With PBEsol on r2SCAN geometries, we obtain for Zr dissolved in tungsten monocarbide (P6̄m2) (rich limits set by the pure elements or spontaneous vacancies, ignoring other compounds) (remark: the same calculation in r2SCAN missed its lab check; may not be converged with the cell's size; this route is in doubt) an equilibrium activation energy for diffusion by the W vacancy mechanism, relative to its most stable site (W-rich limit) of 10.10 eV and an activation energy for W-vacancy-mediated diffusion at equilibrium under C-rich conditions, referenced to the most stable site of 9.60 eV.